First-principles data

gaseous Ge(OH)(dmamp), name: (1-dimethylamino-2-methyl-2-propoxo)(hydroxo)germanium
functional: binary-encounter-Bethe (BEB) theory on G0W0 levels//ωB97X-D3(BJ)
remark: not checked against measurements
total electron-impact ionization cross section at 10 eV: 0.377 Å²
total electron-impact ionization cross section at 12 eV: 1.32 Å²
total electron-impact ionization cross section at 15 eV: 3.85 Å²
total electron-impact ionization cross section at 20 eV: 9.68 Å²
total electron-impact ionization cross section at 30 eV: 18.3 Å²
total electron-impact ionization cross section at 50 eV: 25.5 Å²

gaseous AuBr2, name: gold dibromide
functional: binary-encounter-Bethe (BEB) theory on G0W0 levels//ωB97X-D3(BJ)
remark: not checked against measurements
total electron-impact ionization cross section at 10 eV: 0.000421 Å²
total electron-impact ionization cross section at 12 eV: 0.664 Å²
total electron-impact ionization cross section at 15 eV: 3.00 Å²
total electron-impact ionization cross section at 20 eV: 6.65 Å²
total electron-impact ionization cross section at 30 eV: 11.0 Å²
total electron-impact ionization cross section at 50 eV: 14.2 Å²

gaseous RuCl3Br, name: bromotrichlororuthenium
functional: binary-encounter-Bethe (BEB) theory on G0W0 levels//ωB97X-D3(BJ)
remark: not checked against measurements; a ground state's spin is unsure
total electron-impact ionization cross section at 10 eV: 0.0513 Å²
total electron-impact ionization cross section at 12 eV: 0.633 Å²
total electron-impact ionization cross section at 15 eV: 3.18 Å²
total electron-impact ionization cross section at 20 eV: 8.09 Å²
total electron-impact ionization cross section at 30 eV: 14.2 Å²
total electron-impact ionization cross section at 50 eV: 18.9 Å²

gaseous RuBr3, name: ruthenium tribromide
functional: binary-encounter-Bethe (BEB) theory on G0W0 levels//ωB97X-D3(BJ)
remark: not checked against measurements
total electron-impact ionization cross section at 10 eV: 0.0446 Å²
total electron-impact ionization cross section at 12 eV: 1.03 Å²
total electron-impact ionization cross section at 15 eV: 4.14 Å²
total electron-impact ionization cross section at 20 eV: 8.72 Å²
total electron-impact ionization cross section at 30 eV: 14.1 Å²
total electron-impact ionization cross section at 50 eV: 17.8 Å²